According to HSE06+D3, BrI [Cmcm, no. 63] has an atomic volume of 42.0 A^3/atom.
According to r2SCAN meta-GGA, Pt3Se2 [R32, no. 155] has an atomic volume of 18.8 A^3/atom.
At the r2SCAN meta-GGA level, V2WO8 [Cmm2, no. 35] (under biaxial strain of -1% in the (001) plane) shows an atomic volume of 12.8 A^3/atom.
According to DFT (PBEsol), CrMnAs2 [Pmn2_1, no. 31] (under biaxial strain of +1% in the (100) plane) has an atomic volume of 13.9 A^3/atom.